Crystal  Case  Theory  Remark  Interfacial Hf–Ta contact density (Hf in the film, Ta in the electrode) [per nm²]  min. contact length (film Hf to electrode Ta) [angstrom]  Mean contact distance d(Hf_film–Ta_electrode) [angstrom]
a shorted capacitor of polar (Pca21) Hf0.5Zr0.5O2 (001) between Ta-ended TaN(111) electrodes  8 cation planes thick, ordered alloy, rock-salt TaN strained to fit the film, abrupt single-domain model, polarization counted from cubic fluorite, with 1 O added for each outermost cation at its top interface, polarized toward the top interface, at the interface that the polarization points toward  r²SCAN+rVV10  not checked against measurements; an electrode reconstructed; the film reconstructed here  11.4  2.97  3.37